HSE06 predicts that a vacant O site with 2 of the surrounding O atoms replaced by 2 N near the SiO2/InGaZnO4 interface (both amorphous, model 2) (d_int = 1.3 Å (in a-InGaZnO4, from interface #2)) (remark: one site in one model; shallow levels aren't counted; the defect moves or rebonds away from this site; includes a wider rearrangement of the stack; a more oxidized form may be more stable) has a stable charge state q at E_F = E_V (amorphous InGaZnO4) of 6 e.